Calculated properties

When an O atom (bonded to 1 Ga and 3 Zn at 1.87 to 2.13 Å) (the higher in coupling of 2 such) in gallium zinc oxide (amorphous, 1 Ga per 2 Zn) (no defects, quench #7) is calculated with r2SCAN (remark: such values missed their lab check; a learned potential made the glass), the quadrupole coupling C_Q of ¹⁷O is 3.64 MHz and the field-gradient asymmetry η is 0.39.
When a vacancy of W next to interstitial H in 2H-WS2 in P63/mmc (2H polytype, at the measured lattice, charge -2, Cs symmetry, local vibrational mode: the highest of 3, mainly a stretch of S-H) is calculated with r2SCAN, the anharmonic fundamental wavenumber (along this mode alone) is 2440 cm-1, the anharmonic first-overtone wavenumber is 4754 cm-1, the anharmonic fundamental wavenumber (with D in place of H) is 1776 cm-1, the anharmonic H/D wavenumber ratio is 1.374 and the anharmonic change of the wavenumber (from the harmonic one) is -4.9 %.
We ran r²SCAN+rVV10 on the etch reaction 1/2 La2O3(s) + 3 HCl(g) + 2 NH3(g) → LaCl3(NH3)2(g) + 1.5 H2O(g) of bulk La2O3 in P-3m1 and found that its overall reaction energy per atom removed is -1.78 eV.
We ran r²SCAN+rVV10 on Hf0.5Zr0.5O2 (polar orthorhombic, No. 29) doped with Mg and W on 6.25% and 6.25% of the cation sites respectively (stress-free, one Hf14Zr14Mg2W2O64 SQS, homogeneous ferroelectric reversal, oxygen shifting across the cation planes via the Pbcm phase) (remark: this method missed its lab check; real films switch at far lower fields) and found that its intrinsic coercive field from the path's steepest slope (forward) is 15.6 MV/cm and its intrinsic coercive field from the path's steepest slope (backward) is 14.9 MV/cm.
When a substitutional Sb impurity at the Zr site (SbZr) in monoclinic zirconia (total spin moment of 0 μB in the +1 charge state and 1 μB in the 0 charge state) is calculated with HSE06 + one-dimensional multiphonon theory (remark: one charge is never the lowest (negative U); from an extrapolated curve; near or past the s-wave limit, so it only shows fast capture; such values missed their lab check badly, and real capture can be far faster), the direct multiphonon capture cross-section at 300 K (electron capture at charge +1) is 2.2e-13 cm², the direct multiphonon capture cross-section at 150 K (electron capture at charge +1) is 3.9e-13 cm², the direct multiphonon capture cross-section at 450 K (electron capture at charge +1) is 1.6e-13 cm², the direct multiphonon capture coefficient at 300 K (electron capture at charge +1) is 1.4e-06 cm³/s and the activation energy of the capture cross-section near 300 K (electron capture at charge +1) is -0.02 eV.
When the gas-phase protolysis MoCl4 + HBr → MoBrCl3 + HCl is calculated with transition-state theory with Eckart tunneling on CCSD(T)//ωB97X-D3(BJ) (remark: the same calculation in ωB97M-V missed its lab check on rates; its basis overbinds saddles with such heavy atoms, so the barrier is probably too low), the log10 of the rate constant in cm³ molecule⁻¹ s⁻¹ (100 °C, high-pressure limit) is -19.8, the log10 of the rate constant in cm³ molecule⁻¹ s⁻¹ (200 °C, high-pressure limit) is -18.3, the log10 of the rate constant in cm³ molecule⁻¹ s⁻¹ (300 °C, high-pressure limit) is -17.2 and the log10 of the rate constant in cm³ molecule⁻¹ s⁻¹ (400 °C, high-pressure limit) is -16.4.
We ran BEEF-vdW on rev-vdW-DF2 geometries on an ordered monolayer of the phosphonic acid C6H7O3P (R-PO(OH)2 → RPO3H* + H*, R = phenyl, H* on a surface anion) on unfunctionalized GaN(10-10) (molecules packed at 4.06 per nm², 2 to a cell) (remark: not checked against measurements; protons moved, so the layer isn't quite the equation's product) and found that its reaction energy per molecule (from the uncoated surface and the gas, negative if favourable) is -4.15 eV.
When an O atom (bonded to 1 In and 2 Ga; 3.11 Å from the defect) at interstitial H (charge -1; as H on metal; nearest metals Ga at 1.6 Å, In at 2.3 Å, In at 2.9 Å, In at 3.5 Å and In at 3.6 Å) in indium gallium oxide (amorphous, 2 In per 1 Ga) is calculated with LAK on r²SCAN geometries (remark: such values missed their lab check; a learned potential made the glass; usually not the lowest form at this charge; includes a lasting rearrangement of the glass), the quadrupole coupling C_Q of ¹⁷O is 4.03 MHz.
When an ordered alloy with rhodium at a site fraction x = 1/16 on the ruthenium sublattice of ruthenium in P63/mmc (neutral Ru15Rh supercell, space group P-6m2) is calculated with PBEsol, the mean lattice constant a (of the host's cell) is 2.691 Å and the mean lattice constant c (of the host's cell) is 4.250 Å.
When one Co adatom at the triangular-microfaceted B step of the Ag(111) surface is calculated with r²SCAN+rVV10 (remark: this method missed its lab check on metal adatoms), the adsorption energy at the step's foot, from the free atom (negative if bound) is -3.328 eV.
When an O atom (bonded to 2 In and 2 Zn; 2.72 Å from the defect) at interstitial H (charge +1; as a hydroxyl; nearest metals Zn at 2.5 Å, In at 2.6 Å, Zn at 2.6 Å, Zn at 2.6 Å and In at 3.0 Å) in indium zinc oxide (amorphous, 1 In per 2 Zn) is calculated with r2SCAN (remark: not checked against measurements; a learned potential made the glass; includes a lasting rearrangement of the glass; without the cell's charged background, about 0.2 eV higher per unit of positive charge; with the core hole its sign may differ), the initial-state O 1s binding-energy shift (relative to its element's mean in the defect-free film) is -0.10 eV and the initial-state O 1s binding-energy shift (relative to the same atom without the defect) is -0.21 eV.
We ran r2SCAN on a Zn atom (bonded to 5 O; 3.91 Å from the defect) at an O vacancy (charge 0; the missing O was bonded to 1 In and 3 Zn; nearest metals Zn at 1.9 Å, In at 2.2 Å, Zn at 2.3 Å, Zn at 2.3 Å and In at 3.3 Å) in amorphous In-Zn oxide (In:Zn = 2:1) (remark: not checked against measurements; a learned potential made the glass; includes a lasting rearrangement of the glass; with the core hole its sign may differ) and found that its initial-state Zn 1s binding-energy shift (relative to its element's mean in the defect-free film) is 0.02 eV and its initial-state Zn 1s binding-energy shift (relative to the same atom without the defect) is 0.01 eV.
When the P–vacancy complex (PSi–VSi) in tetragonal hafnium silicate in I41/amd (charge 0, C1 symmetry, local vibrational mode: the 2nd highest of 2) is calculated with r2SCAN (remark: its lab check passed, but had no case like this; may lie within the host's longitudinal optical band), the harmonic wavenumber is 1141 cm-1.
When a Ga atom (with a share of the trapped electrons; neighbours O at 1.86, 1.88 and 2.03 Å; nearest metal Ga at 2.72 Å; 1.51 Å from the defect) at an O vacancy (charge 0; the missing O was bonded to 2 Ga and 1 Zn; nearest metals Ga at 1.5 Å, Ga at 1.7 Å, Zn at 2.6 Å, Zn at 3.2 Å and Ga at 3.6 Å) in gallium zinc oxide (amorphous, 2 Ga per 1 Zn) is calculated with HSE06 on r²SCAN geometries (remark: such values missed their lab check; a learned potential made the glass), the quadrupole coupling C_Q of ⁷¹Ga is 20.4 MHz and the field-gradient asymmetry η is 0.58.
When the first intermediate in the aqueous cleavage of the Si-H bond of SiH2(NH2)-H (a cluster model of hydrogen-rich nitride or polysilazane) by OH⁻ (3 further explicit waters, etchant at 1 mol/L, associative path; at this point: adduct) is calculated with B3LYP-D4/C-PCM, the Si-H distance (bond to the leaving group) is 1.570 Å, the Si-O distance (new bond) is 1.882 Å and the angle between the new bond and the bond to the leaving group is 177 degrees.
When an MFM capacitor at V = 0 (film: Pca21 Hf0.5Zr0.5O2 (001), both electrodes: TiN (111) with Ti termination) (8 cation planes thick, ordered alloy, rock-salt TiN strained to fit the film, single domain, polarization counted from cubic fluorite, with Sn in place of all the outermost cations at its top interface, at the top electrode) is calculated with RPBE on r²SCAN+rVV10 geometries (remark: the same calculation in r2SCAN+rVV10 missed its lab check; an interface reacted; includes any change in the interface's bonding), the change in the electron barrier on polarization switching (pointing away from the electrode minus toward it) is 0.76 eV.
We ran harmonic transition-state theory on RPBE//rev-vdW-DF2 on the reaction CH3CH2I* → CH2CH2I* + H* on Mo(110) precovered with 3.6 PF3 per nm² (1.12 nm² cell) (remark: any barrier to entering the layer is left out; the saddle is mainly another motion than the bond's breaking; further bonds break past the saddle) and found that its log10 of the reaction probability per collision from the gas (300 °C, if the layer doesn't block it) is -3.1.
We ran r2SCAN on a single Co interstitial in amorphous SiO2 containing one OH group for every six Si atoms (q = 0, average of the lowest-energy sites of the cells) (remark: not checked against measurements; the glass is a bond-switching model) and found that its solution energy (against bulk Co) is 2.05 eV and its solution energy (against a free Co atom) is -2.58 eV.
When the gas-phase protolysis Pt(CH3)2(cod) + CH3CH(CH3)OH → Pt(CH3CH(CH3)O)(CH3)(cod) + CH4 (cod: 1,5-cyclooctadiene) is calculated with PW6B95-D3(BJ)//ωB97X-D3(BJ) (remark: the same calculation in ωB97M-V missed its lab check on transition metals' reaction enthalpies), the reaction enthalpy at 298 K is -33.6 kJ/mol.
We ran ωB97M-V//ωB97X-D3(BJ) on the gas-phase abstraction Mo(PhEt)2 + OH → Mo(cyclo[C(CH2CH2)CHCHCHCHCH])(PhEt) + H2O (PhEt: ethylbenzene) (remark: this method missed its lab check on transition metals' reaction enthalpies) and found that its reaction enthalpy at 298 K is -66.1 kJ/mol, its Gibbs energy of reaction at 100 °C and 1 bar is -73.8 kJ/mol, its Gibbs energy of reaction at 200 °C and 1 bar is -76.3 kJ/mol, its Gibbs energy of reaction at 300 °C and 1 bar is -79.0 kJ/mol and its Gibbs energy of reaction at 400 °C and 1 bar is -81.8 kJ/mol.
We ran r2SCAN on P diffusion along the coincidence interface of Rh(111) with Si-terminated 3C-SiC(111) (matched at 4:3 surface cells, rotated by 30°, SiC strained by 0.7% and 0.7%) (remark: this method missed its lab check; an idealized interface) and found that its activation energy including any defect formation (along [-101]) is 1.90 eV, its activation energy including any defect formation (along [1-21]) is 1.90 eV, its activation energy in the easiest direction minus the bulk's is -0.17 eV and its activation energy in the easiest direction minus the bulk's, plus the segregation energy is -0.85 eV.
We ran rev-vdW-DF2 with HSE06 band edges on a substitutional Pb impurity at the Ga site (PbGa) in cubic AlAs8Ga7 in F-43m (ordered alloy, Wyckoff position 4a, coordinated by 4 As at an average distance of 2.46 Å, chemical potentials referenced to the elemental phases) (remark: not checked against measurements) and found that its formation energy with Fermi level in mid gap is 1.73 eV and its most stable charge with Fermi level in mid gap is 1 e.
When a substitutional Mn impurity at the Ti site (MnTi) in rutile titanium dioxide (total spin moment of 3 μB in the 0 charge state and 4 μB in the -1 charge state) is calculated with DD-r²SCAN (remark: depends on the cell's size; such values missed their lab check), the vertical emission energy if radiative (electron capture at charge 0) is 0.69 eV and the vertical photoionization energy (electron release from charge -1) is 2.80 eV.
We ran HSE06 ΔSCF on r²SCAN+rVV10 geometries on a surface Al atom (bonded to F and 3 N; 1.8 Å below the adsorbate-free surface's top heavy atom; Al-F 1.66 Å, Al-N 1.88 to 1.91 Å) beside intact adsorbed Hf(NMe2)4 on F-covered AlN(0001) (3 F per 4 topmost Al) (adsorbate coverage of 1.00 per nm²) (remark: its lab check passed, but had no case like this; the slab has an unscreened polarization field; partly dissociated, with a bond stretched by over 18%; the slab's own field lowers the top's lines by roughly 0.55 eV against the substrate's; its calibration, in a metal, may not carry over; a bond of the surface opens) and found that its core-level Al 2p3/2 binding energy (from the vacuum level of the adsorbate-free surface, calibrated to one measured line) is 79.67 eV.
When the Mg–Si complex (MgSi–SiC) in 4H-silicon carbide (4H host, defect with charge -1 and trigonal C3v symmetry) is calculated with PBEsol at r²SCAN's lattice, the mean distance from Mg to 3 C neighbours (for the defect's Mg) is 2.036 Å.
We ran PBEsol on Al0.75Sc0.25N:Si,C (layered hexagonal, planarity enforced, Si = 2.08% of cations, C = 2.08% of anions) (fully relaxed Al35Sc12SiCN47 supercell, one special quasi-random structure) (remark: not checked against measurements) and found that its energy relative to the wurtzite phase is 88.2 meV per formula unit.
We ran r2SCAN on an O atom (bonded to 2 In and 1 Zn; 3.91 Å from the defect) at interstitial H (charge -1; as a hydroxyl; nearest metals Zn at 2.5 Å, In at 2.5 Å, Zn at 2.6 Å, In at 2.7 Å and Zn at 2.7 Å) in indium zinc oxide (amorphous, 1 In per 3 Zn) (remark: such values missed their lab check; a learned potential made the glass; it may ionize in a larger cell; metals trap two of the electrons, and in HSE06 such forms are almost never as stable as charge +1) and found that its quadrupole coupling C_Q of ¹⁷O is 4.99 MHz and its field-gradient asymmetry η is 0.28.
We ran DLPNO-CCSD(T)/CBS//B3LYP-D4 plus ωB97M-V/SMD solvation on the aqueous cleavage of the Si-C bond of SiF3-C≡CH (a cluster model of a low-k film, as made or after a plasma) by water (3 further explicit waters, in pure water, associative path) (remark: this method missed its lab check; in ωB97M-V/SMD it lies below a neighboring minimum, so is no barrier from that side) and found that its Gibbs energy of the second transition state relative to the separated reactants (H transfer, 25 °C) is 14.6 kJ/mol.
When a surface Hf atom (bonded to 3 O and 4 F, and to C of the adsorbate; 2.2 Å below the adsorbate-free surface's top heavy atom) beside intact adsorbed AlEt3 on monoclinic HfO2(-111) fluorinated to 18.3 F atoms/nm² (adsorbate coverage of 0.76 per nm²) is calculated with r²SCAN+rVV10 (remark: the surface is metastable, as it has a lower form; partly dissociated, with a bond stretched by over 18%; a bond of the surface opens), the shortest bond length Hf-O is 1.97 Å, the longest bond length Hf-O is 2.24 Å, the shortest bond length Hf-F is 2.16 Å, the longest bond length Hf-F is 2.42 Å and the bond length Hf-C (to the adsorbate) is 2.32 Å.
When an Al atom dissolved interstitially in amorphous GeS2 (q = 0 e, averaged over the simulation cells) is calculated with HSE06 on r²SCAN geometries (remark: not checked against measurements; a learned potential made the glass; charge or spin leaves the guest in some cells; the guest binds to a flaw of the glass in some cells; a lower path may be missing), the barrier to migrate 10 Å from its lowest site is 3.11 eV.
We ran HISS on interstitial oxygen near the interface between amorphous ZrO2 and the underlying amorphous SiO2 (0.6 Å from interface 1 in a-ZrO2, bonded to 2 O for q = +2 and to 2 Si + 1 Zr for q = -2, EF at the VBM of a-ZrO2, relative to O2 molecules) (remark: one site in one model; includes a wider rearrangement of the stack; the defect moves or rebonds away from this site; not converged with the cell's size; its depth differs with its charge; not checked against measurements) and found that its formation energy (charge -1) is 3.68 eV.
When an O atom (neighbours Ga at 1.84 Å (which has 4 O), Ga at 1.88 Å (4 O), Ga at 1.98 Å (5 O), In at 2.53 Å (6 O); 2.4 Å from the defect) at an O vacancy (charge +2; the missing O was bonded to 1 In, 2 Ga and 1 Zn; nearest metals In at 2.1 Å, Zn at 2.3 Å, Ga at 2.4 Å, Ga at 2.4 Å and In at 2.8 Å) in non-crystalline In–Ga–Zn oxide with [In]:[Ga]:[Zn] = 1:3:2 is calculated with LAK with a full core hole on r²SCAN geometries (remark: such values missed their lab check; a learned potential made the glass), the shift of the onset of the O K-edge absorption (relative to the same atom without the defect) is 0.41 eV and the shift of the centroid of the O K-edge absorption (relative to the same atom without the defect) is -0.53 eV.